Calculated properties

transition-state theory on ωB97M-V//r2SCAN+rVV10 predicts that the reaction triazole* → triazole at a full inhibitor layer of 1,2,4-triazole (bound by triazole + OH* → C2H2N3* + H2O; 2.7 per nm²) on OH-terminated amorphous Al$_{2}$O$_{3}$ (7.2 OH nm⁻²) (1.11 nm² surface unit cell) (remark: r2SCAN+rVV10 missed its lab check on layers' densities and losses; one patch of a glass that a learned potential made; the slab has a lower form) has an E$_{a}$ for desorption of the gaseous product (Arrhenius, 250 °C) of 1.25 eV and a log10 of the first-order rate constant for desorption of the gaseous product in s⁻¹ at 250 °C of 5.8.
transition-state theory on optB88-vdW//r2SCAN+rVV10 gives the reaction N-H* + Ru(EtCp)(NC4H4) → N-Ru(EtCp)* + pyrrole (Ru(EtCp)(NC4H4) = (ethylcyclopentadienyl)(pyrrolyl)ruthenium) on amorphous Si3N4 with 4.3 NH2 and 4.3 NH per nm² (1.16 nm² cell, gas at 10 Pa) (remark: not checked against measurements; its edge-sharing tetrahedra may be unusually reactive; one patch of a glass that a learned potential made; the slab has a lower form) an E$_{a}$ for desorption of the gaseous product (Arrhenius, 250 °C) of 1.16 eV and a log10 of the first-order rate constant for desorption of the gaseous product in s⁻¹ at 250 °C of 7.5.
transition-state theory on r2SCAN+rVV10 predicts that the reaction O-H* + GeCl4 → O-GeCl3* + HCl on methylated amorphous SiO$_{2}$ with 2.8 Si-CH$_{3}$/nm² and 1.4 OH/nm² (model of SiOCH) (in-plane cell area 1.45 nm², pressure of the gas 10 Pa) (remark: not checked against measurements; one patch of a glass that a learned potential made; the slab may have a lower form) has an E$_{a}$ for desorption of the gaseous product (Arrhenius, 250 °C) of 0.20 eV, a lg(A/s⁻¹), desorption of the gaseous product, T = 250 °C of 14.3 and a log10 of the first-order rate constant for desorption of the gaseous product in s⁻¹ at 250 °C of 12.4.
transition-state theory on r2SCAN+rVV10 gives the reaction C5H7O2* + H2O → Hacac + OH* at a full inhibitor layer of acetylacetone (enol) (bound by Hacac + OH* → C5H7O2* + H2O; 2.8 per nm²) on wurtzite CoO(0001) with 5.7 bridging OH per nm² (a model of native cobalt oxide) (in-plane cell area 1.40 nm², pressure of the gas 10 Pa) (remark: this method missed its lab check on layers' densities and losses) an E$_{a}$ for desorption of the gaseous product (Arrhenius, 250 °C) of 0.61 eV, a lg(A/s⁻¹), desorption of the gaseous product, T = 250 °C of 18.5 and a log10 of the first-order rate constant for desorption of the gaseous product in s⁻¹ at 250 °C of 12.5.
transition-state theory on rev-vdW-DF2//r2SCAN+rVV10 gives the reaction Ru(tmm)(CO)3 → Ru(tmm)(CO)2* + CO (Ru(tmm)(CO)3 = tricarbonyl(trimethylenemethane)ruthenium) at a full inhibitor layer of (dimethylamino)trimethylsilane (bound by SiMe3(NMe2) + H* → SiC3H9* + C2H7N; 2.5 per nm²), less one molecule per cell, on amorphous HfO2 with 6.7 OH per nm² (1.19 nm² cell, gas at 10 Pa) (remark: not checked against measurements; one patch of a glass that a learned potential made; with estimated vibrations) an E$_{a}$ for desorption of the gaseous product (Arrhenius, 250 °C) of 0.20 eV and a log10 of the first-order rate constant for desorption of the gaseous product in s⁻¹ at 250 °C of 11.9.
transition-state theory on rev-vdW-DF2//r2SCAN+rVV10 predicts that the reaction [C4H7O]* + Ru(tmm)(CO)3 → [C4H7O]Ru(tmm)(CO)2* + CO (Ru(tmm)(CO)3 = tricarbonyl(trimethylenemethane)ruthenium) at a full inhibitor layer of butanal (bound by butanal → C4H7O* + H*; 3.8 per nm²) on bare C54-phase TiSi$_{2}$(001) (in-plane cell area 1.57 nm², pressure of the gas 10 Pa) (remark: not checked against measurements; the slab has a lower form; with estimated vibrations) has an E$_{a}$ for desorption of the gaseous product (Arrhenius, 250 °C) of 0.88 eV and a log10 of the first-order rate constant for desorption of the gaseous product in s⁻¹ at 250 °C of 7.2.
transition-state theory on HSE06-D3(BJ)//r2SCAN+rVV10 gives the reaction [C6H6N]* + MoO2Cl2 → Cl* + [C6H6N]MoO2Cl at a full inhibitor layer of aniline (bound by aniline + OH* → C6H6N* + H2O; 4.3 per nm²) on amorphous InGaZnO4 with 6.9 OH per nm² (1.16 nm² cell, gas at 10 Pa) (remark: not checked against measurements; one patch of a glass that a learned potential made; the slab has a lower form; with estimated vibrations) an E$_{a}$ for desorption of the gaseous product (Arrhenius, 400 °C) of 0.82 eV and a log10 of the first-order rate constant for desorption of the gaseous product in s⁻¹ at 400 °C of 11.8.
transition-state theory on optB88-vdW//r2SCAN+rVV10 predicts that the reaction O-H* + MoOF4 → O-MoOF3* + HF on Cu$_{2}$O(100) with 5.6 bridging OH/nm² (model of native copper oxide) (in-plane cell area 1.43 nm², pressure of the gas 10 Pa) (remark: not checked against measurements) has an E$_{a}$ for desorption of the gaseous product (Arrhenius, 250 °C) of 0.33 eV and a log10 of the first-order rate constant for desorption of the gaseous product in s⁻¹ at 250 °C of 12.3.
transition-state theory on r2SCAN+rVV10 gives the reaction C2H5O* + H2O → EtOH + OH* at a full inhibitor layer of ethanol (bound by EtOH → C2H5O* + ½ H2; 5.7 per nm²) on clean ruthenium (0001) surface (in-plane cell area 1.57 nm², pressure of the gas 10 Pa) (remark: this method missed its lab check on layers' densities and losses) an E$_{a}$ for desorption of the gaseous product (Arrhenius, 250 °C) of 0.88 eV, a lg(A/s⁻¹), desorption of the gaseous product, T = 250 °C of 18.2 and a log10 of the first-order rate constant for desorption of the gaseous product in s⁻¹ at 250 °C of 9.8.
transition-state theory on optB88-vdW//r2SCAN+rVV10 gives the reaction O-H* + MoO2Cl2 → O-MoO2Cl* + HCl at a full inhibitor layer of 3-hexyne (bound by hexyne + H* → C6H11*; 2.7 per nm²) on OH-terminated amorphous TiO$_{2}$ (4.1 OH nm⁻²) (in-plane cell area 1.46 nm², pressure of the gas 10 Pa) (remark: not checked against measurements; one patch of a glass that a learned potential made; the separated products may be too high; with estimated vibrations) an E$_{a}$ for desorption of the gaseous product (Arrhenius, 400 °C) of 0.43 eV and a log10 of the first-order rate constant for desorption of the gaseous product in s⁻¹ at 400 °C of 11.8.
transition-state theory on optB88-vdW//r2SCAN+rVV10 predicts that the reaction O-H* + BCl3 → O-BCl2* + HCl on a-Si$_{2}$N$_{2}$O with mixed termination (1.7 NH$_{2}$ + 3.4 OH + 3.4 NH per nm²) (in-plane cell area 1.18 nm², pressure of the gas 10 Pa) (remark: not checked against measurements; its edge-sharing tetrahedra may be unusually reactive; one patch of a glass that a learned potential made; the adsorbed by-product has given its proton to another atom; the slab has a lower form) has an E$_{a}$ for desorption of the gaseous product (Arrhenius, 250 °C) of 0.58 eV and a log10 of the first-order rate constant for desorption of the gaseous product in s⁻¹ at 250 °C of 10.3.
transition-state theory on optB88-vdW//r2SCAN+rVV10 gives the reaction O-H* + Zr(NMe2)4 → O-Zr(NMe2)3* + HNMe2 (Zr(NMe2)4 = tetrakis(dimethylamido)zirconium) at a full inhibitor layer of (dimethylamino)trimethylsilane (bound by SiMe3(NMe2) + H* → SiC3H9* + C2H7N; 3.0 per nm²), less one molecule per cell, on hydroxylated monoclinic ZrO$_{2}$(-111) with 4.5 bridging OH nm⁻² (in-plane cell area 1.33 nm², pressure of the gas 10 Pa) (remark: not checked against measurements; with estimated vibrations) an E$_{a}$ for desorption of the gaseous product (Arrhenius, 250 °C) of 0.63 eV and a log10 of the first-order rate constant for desorption of the gaseous product in s⁻¹ at 250 °C of 12.8.